First-principles data

gaseous Sb4, name: tetraantimony; ωB97X-D3(BJ); Hirshfeld partial charge on each antimony atom: 0.00 e